Simulation summary

zinc tantalum oxide Zn₃Ta₂O₈ (C2/c, monoclinic), zinc-site bismuth (Bi_{Zn}) (site 1 of 2), site fraction 1/6 | AM05 | net spin moment of the cell: 0.999 μB | largest spin moment on one atom: 0.307 μB